{"formula": "InZr2N", "sg": "R-3m, #166", "xc": "hybrid DFT (HSE06)", "remark": "doubtful: it includes the strain energy of another functional's geometry", "energy of formation [eV per atom]": -1.18}